Simulation summary

HSEsol predicts that bismuth orthosilicate (space group I-43d) has an optical dielectric constant of 3.77.
r2SCAN+rVV10 with independent particles and G0W0's gap predicts that CsCl-type thallium bromide (space group Pm-3m) (r2SCAN+rVV10 optimized structure) has an optical dielectric constant of 5.22. In the lab, TlBr (Pm-3m) shows an electronic permittivity of 5.64 (low temperature).
PBE gives magnesium oxide (space group Fm-3m) an optical dielectric constant of 3.24. As measured, it has an electronic permittivity of 2.95 (NaCl type, infrared reflectivity oscillator fit).
B3LYP gives wurtzite CdS (space group P63mc) an optical dielectric constant of 5.24. Experimentally, CdS (P63mc) has an electronic permittivity of 5.31 (wurtzite).